Computed values

At the HSE06-D3(BJ)//r2SCAN+rVV10 level, the reaction O-H* + AlBr3 → O-AlBr2* + HBr (first ligand exchange) on hydroxylated α-Al2O3(0001) surface (15.3 bridging OH nm⁻²) (1.37 nm² cell) (remark: r2SCAN+rVV10 missed its lab check on barriers) shows a ΔE‡ (from the adsorbed state) of 1.23 eV, an ETS − E(separated reactants) of -2.04 eV, an energy barrier of the reverse surface reaction, from adsorbed products of 0.38 eV and an effective energy barrier including the desorption step (largest climb from any state to any later state) of 1.48 eV.
According to rev-vdW-DF2//r2SCAN+rVV10, the reaction Zn (adatom) + Ga (top layer) → Zn (top layer) + Ga (adatom) (an adatom's exchange into the top layer) on clean (11-20)-oriented GaN surface (1.14 nm² cell) (remark: not checked against measurements) has an E_act of 1.77 eV and a reverse barrier height Eb,rev of 1.49 eV.